- Hg2TeS (space group Cm), on the lattice of Cd2TeS: r2SCAN average nearest-neighbour interatomic distance 2.623 Å, mean distance between the mercury site and the 4 closest atoms 2.697 Å
- BaMg2Bi2 (space group P-3m1, trigonal): PBE lowest q = 0 optical phonon frequency ν_opt (minus sign if imaginary) 48.67 cm^-1
- WSSe (space group Cm, monoclinic), under uniaxial strain of +1.5% in the [010] direction: PBE+D3(BJ) V/N 18.9 Å³ per atom
- CdSiN2 (space group R3m, rhombohedral), P = 8 GPa: PBE+D3 V/N 11.7 Å³ per atom